DFT results

According to PBE0-D3(BJ)//ωB97X-D3(BJ), the gas-phase ion-pair formation e⁻ + Zr(NEtMe)2 → Zr(NEtMe)⁻ + NEtMe⁺ (rearranged) + e⁻ (remark: not checked against measurements; a ground state's spin is unsure) has a thermochemical threshold at 0 K of 8.60 eV.
At the r²SCAN ΔSCF level, a hydrogen interstitial defect in zinc blende BN (charge +1, atom: N with 1 H at 1.01 Å and 3 B at 1.56 Å, 1.0 Å from the defect) (remark: such values missed their lab check) shows a N 1s BE shift vs. pristine crystal of 1.47 eV, an initial-state N 1s binding-energy shift with respect to the pristine crystal of 1.53 eV and a screening contribution to the N 1s binding-energy shift with respect to the pristine crystal of -0.06 eV.
According to a collision-limit estimate on CCSD(T)//PBE0-D3(BJ), the gas-phase reaction GaCl3(CO) → GaCl3 + CO (remark: not checked against measurements; at the collision or kT/h limit) has a log10 k_∞ (s⁻¹), upper bound, 200 °C of 13.0.
At the HSE06-D3(BJ)//r²SCAN+rVV10 level, the etch step (*O)3Hf(OH) + HF(g) → (*O)3HfF + H2O(g) (HF replacing OH; Hf in place of the reacting Si atom) on α-cristobalite SiO2(101) with 4.9 single silanols per nm² (1.63 nm² cell) (remark: not checked against measurements; a lower adsorbed state, with the proton already passed, may exist) shows an E_ads of the reactant (negative if bound) of -0.64 eV.
At the r²SCAN on PBEsol geometries level, antisite disorder in Al6Re (Cmcm) (long-range order parameter 0.00, where 1 is ordered and 0 random) (remark: the perfect host distorts too; the lattice partly rebuilt itself on relaxing; a cell changed shape, which a film might not allow; not fully relaxed) shows an approximate relative contribution of aluminum to the PDOS at E_F of 38 % and an approximate relative contribution of rhenium to the PDOS at E_F of 62 %.
At the ωB97M-V//ωB97X-D3(BJ) level, gas-phase bond cleavage in SiH2Br2⁻ yielding SiH2Br + Br⁻ (remark: not checked against measurements) shows an energy change on dissociation at 0 K of 1.35 eV.
According to LDA, yttrium-doped Hf0.5Zr0.5O2 in the polar Pca2_1 phase, Y on 6.25% of cation sites with compensating V_O on 1.56% of O sites ((001) thin film under +3% biaxial strain, one quasirandom Hf15Zr15Y2O63 supercell) (remark: not checked against measurements) has an a of 5.363 Å, a cell parameter b of 5.163 Å and a c-axis length of 4.946 Å.
According to rev-vdW-DF2//r²SCAN+rVV10, the reaction SiHCl3(g) → SiHCl2* + Cl* (dissociative adsorption) at the two atoms of one dimer (bare Si and bare Si) on otherwise H-covered Si(001)-2×1 (2.36 nm² cell) (remark: r2SCAN+rVV10 missed its lab check on barriers) has an activation energy from the adsorbed state of 0.19 eV, a transition-state energy relative to the separated reactants of -0.19 eV, a reverse barrier of 2.09 eV and an overall energy barrier (largest rise from any state to a later one) of 0.19 eV.
According to DD-RSH-CAM, a substitutional cobalt impurity at the zinc site in wurtzite ZnO (P63mc, #186) (remark: this method missed its lab check on levels) has a photoluminescence linewidth at room temperature for recombination of a valence-band hole with the defect in charge state 0 of 0.70 eV.
At the RPBE level, interstitial B at the Σ11 (113)[1-10] symmetric tilt grain boundary in fluorite NiSi2 (0.72 nm² per solute atom) (remark: not checked against measurements) shows a Rice-Wang change in cleavage work per impurity atom (negative when embrittling), impurity at its minimum-energy site on either cleaved surface of 0.09 eV.
At the rev-vdW-DF2 level, the reaction Ru(EtCp)(dmpd)* → Ru(EtCp)* + dmpd* on Ru(10-15) (dmpd: 2,4-dimethylpentadienyl) (remark: this method puts whole depositions too far uphill) shows a reaction energy for separately adsorbed reactants and products of -2.50 eV.
According to CCSD(T)//ωB97X-D3(BJ), the gas-phase dissociative ionization e⁻ + HfH → Hf + H⁺ + 2 e⁻ (remark: not checked against measurements; an atom's spin-orbit lowering may be too small) has a thermochemical threshold at 0 K of 16.40 eV.
At the transition-state theory on rev-vdW-DF2//r²SCAN+rVV10 level, the reaction [C6H6N]* + HfCl4 → Cl* + [C6H6N]HfCl3* at a full inhibitor layer of aniline (bound by aniline + OH* → C6H6N* + H2O; 3.6 per nm²), less one molecule per cell, on wurtzite-type CoO(0001) surface with a bridging OH coverage of 5.7 nm⁻² (model of the native oxide of Co) (1.40 nm² supercell, gas pressure 10 Pa) (remark: not checked against measurements; no saddle was found; the product can fall back, so it assumes a further step that takes 1 s; the products lie above the transition state; this method nearly closes the oxide's gap; with estimated vibrations) shows a lg(r_net / s⁻¹) per site, competing pathways excluded, T = 150 °C of -7.2, a lg(r_net / s⁻¹) per site, competing pathways excluded, T = 250 °C of -5.6 and a lg(r_net / s⁻¹) per site, competing pathways excluded, T = 350 °C of -4.5.
According to PBEsol ΔSCF on r²SCAN geometries, the mean line of the regular N atoms inside the electrode in a stack of m-ZrO2(010) with TiN(001) top and bottom electrodes and 5.5 additional O atoms per nm² (remark: one small model of the interface) has a N 1s CEBE (zero at E_F, scale calibrated to one measured line) of 397.40 eV.
At the PBEsol level, the Mo-terminated A15 Mo3Al(001) / 7 atomic planes of Ta-terminated rock-salt TaN(111) / Mo-terminated A15 Mo3Al(001) junction (layers given from bottom to top, coincidence supercell of 5:15:5 surface cells, strain ≤ 2.1%, close-packed directions rotated by 13° then 13° from one crystal to the next) (remark: the same calculation in r2SCAN missed its lab check; an idealized interface; a lower structure may exist) shows a W_ad between TaN and the overlying Mo3Al of 4.46 J m⁻².
According to LC-ωPBE-D3(BJ)/SMD//B3LYP-D4, the aqueous cleavage of the Si-N bond of Si(NH2)2(OH)-NHSiH3 (a cluster model of silicon nitride) by H2PO4⁻ (3 further explicit waters, etchant at 1 mol/L, associative path) (remark: this method missed its lab check; the vibrations don't confirm a saddle) has a Gibbs free energy of TS3 (Si-N bond cleavage) relative to the separated reactants at 25 °C of -1.7 kJ/mol.
At the HSE06+rVV10 on r²SCAN+rVV10 geometries level, one Mg atom on a free-standing octahedral (1T) TiS2 monolayer missing one S atom from its upper face (remark: the same calculation in r2SCAN+rVV10 missed its lab check; a site away from the opening is lower) shows a binding energy at the most stable site, relative to the free atom (positive = bound) of 2.39 eV and an energy of the most strongly bound site measured from the adatom state on the pristine sheet of -0.05 eV.
According to HSE06 (partly with r²SCAN force constants) + T-matrix and Boltzmann transport, an arsenic interstitial defect in alpha-Al2O3 (q = +3, defect density 1×10²⁰ cm⁻³, without phonon-carrier scattering) (remark: the same calculation in r2SCAN missed its lab check on dopants that give free carriers; the defect's scattering is probably a little low) has a mean phonon-defect scattering rate τ⁻¹ at a frequency of 2 THz of 2.3 ns⁻¹, a mean phonon-defect scattering rate τ⁻¹ at a frequency of 3 THz of 14 ns⁻¹, a mean phonon-defect scattering rate τ⁻¹ at a frequency of 4 THz of 76 ns⁻¹, a mean phonon-defect scattering rate τ⁻¹ at a frequency of 6 THz of 420 ns⁻¹, a mean phonon-defect scattering rate τ⁻¹ at a frequency of 8 THz of 330 ns⁻¹ and a mean phonon-defect scattering rate τ⁻¹ at a frequency of 12 THz of 280 ns⁻¹.
According to r2SCAN, an O atom (neighbours Ga at 1.94 Å (which has 5 O), Zn at 1.95 Å (4 O), In at 2.21 Å (5 O), In at 2.33 Å (4 O); 4.62 Å from the defect) at an O vacancy holding two H (charge +1; as one H on metal and a hydroxyl; the missing O was bonded to 1 In, 1 Ga and 1 Zn; nearest metals Ga at 1.7 Å, Zn at 2.0 Å, Zn at 2.9 Å, In at 3.0 Å and In at 3.6 Å) in a-InGaZnO4 at a low density of 5.24 g/cm³ (remark: a learned potential made the glass) has an atomic s spin population ρ_s in the PAW sphere of 0.007 electrons and a p component of the local spin magnetization in the PAW sphere of 0.042 electrons.
According to transition-state theory on r²SCAN+rVV10, the reaction Hf(NMe2)4 → C8H23HfN4* + H* (by C-H scission; Hf(NMe2)4 = tetrakis(dimethylamido)hafnium) at a full inhibitor layer of butyl(dimethylamino)dimethylsilane (bound by SiMe2(nBu)(NMe2) → SiC8H20N* + ½ H2; 2.0 per nm²), less one molecule per cell, on clean (110) surface of tungsten (1.48 nm² supercell, gas pressure 10 Pa) (remark: not checked against measurements; assumes that the H is carried off; other bonds change too; with estimated vibrations) has a lg(r_net / s⁻¹) per site, competing pathways excluded, T = 150 °C of -3.4, a lg(r_net / s⁻¹) per site, competing pathways excluded, T = 250 °C of -4.0 and a lg(r_net / s⁻¹) per site, competing pathways excluded, T = 350 °C of -4.5.
At the ωB97X-D3(BJ) level, gaseous GeHMe2Cl⁺ (doublet, cation of: chlorodimethylgermane) shows a zero-point vibrational energy (ZPVE) of 2.189 eV.
At the r²SCAN+rVV10 level, the removal of one surface atom as Al(g) on initially bare Al(110), after adsorbing 8.9 O per nm² (0.90 nm² cell) (remark: not checked against measurements; a rebuilt layer, which a real surface needn't reach; an upper bound) shows a ΔE_rem (minimum over sites found, any ligands supplied by the surface) of 3.89 eV.
According to PBEsol, GdScO3 perovskite ((001)-oriented film under -3% biaxial strain, space group P21/m, pseudocubic axes with a ≤ b, single domain, 0 K, constant strain) (remark: not checked against measurements) has an isotropic average of the static dielectric tensor of 27.8, a static relative permittivity along the film normal of 32.6, a static κ along the a axis of 20.0, a static ε_r along b of 30.9 and a total (ionic + electronic) dielectric constant in the c direction of 32.4.
At the r2SCAN level, an O vacancy near the interface of HfO2 on SiO2 on Si(110) (in amorphous HfO2, 2.9 Å from the first SiO2/HfO2 interface (interface 2), site coordinated by 4 Hf) (remark: one site in one model; one charge is only metastable; the defect moves or rebonds away from this site; a nearby site is lower; a lower state of another sort isn't counted; a lower structure may be missing; the same calculation in HSE06 missed its lab check) shows an ε(+2/+1) − E_VBM, Si of 2.61 eV.